DFT results

[HISS] Zn2SnSe4 (P-42m), neutral Se vacancy, 28-atom cell: calculated largest energy gap near the Fermi level = 1.880 eV, calculated energy of the lowest unoccupied state relative to the highest occupied state = 1.880 eV
[r2SCAN] MoB3 (molybdenum boride) (R-3m), aluminum-for-boron substitution, on 1 of 24 sublattice sites: substitutional energy = 3.29 eV
[HSE06] intermetallic ScRuGa (P-62m), neutral gallium monovacancy (next to 3 Ru and 6 Sc), 27-atom host supercell: average DOS within approximately ±0.4 eV of the Fermi level = 0.352 states/eV per atom
[LDA] InNbO4 (indium niobium oxide) (P2/c), cadmium-for-indium substitution, on 1 of 4 sublattice sites: net magnetic moment of the simulation cell (spin only) = 0.989 μ_B, maximum local spin moment = 0.115 μ_B
[r2SCAN] intermetallic AgAl7 (Fm-3m), lithium-for-silver substitution, on 1 of 4 sublattice sites: average DOS within approximately ±0.4 eV of the Fermi level = 0.334 states/eV per atom
[LDA] intermetallic Pt3Sn2 (Pnma), (1 1 0) face, 8.9 Å thick film: average DOS within approximately ±0.2 eV of the Fermi level = 0.533 states/eV per atom
[MACE-MPA-0+D3(BJ) (machine-learned potential)] Ba2ZnSn (Fm-3m), (110) surface, 11.6 Å film: surface energy per unit area = 0.54 J m-2
[BLYP] GaAl5N4P2 (Cm), neutral Al-on-P antisite (site 2 of 2), 24-atom cell, from the pure elements (remark: doubtful: it includes the strain energy of another functional's geometry): E_form = 4.02 eV
[r2SCAN+D3(BJ)-ATM] intermetallic PdAuIn4 (P4/mmm), (1 0 1) face, 7.4 Å thick film: calculated bandgap energy = 0.00 eV
[vdW-DF] intermetallic WRhPtNi (I-4m2), (1 0 0) face, 7.6 Å thick film: average DOS within approximately ±0.2 eV of the Fermi level = 1.100 states/eV per atom
[PBEsol] Co2Pt2NiAl, (110) film, about 8 Å thick: net magnetic moment μ = 0.62 μ_B/atom
[HISS+SOC] intermetallic VIr2Al8 (Immm), (0 0 1) face, 16.6 Å thick film (remark: doubtful: it includes the strain energy of another functional's geometry): surface energy per unit area = 2.38 J m-2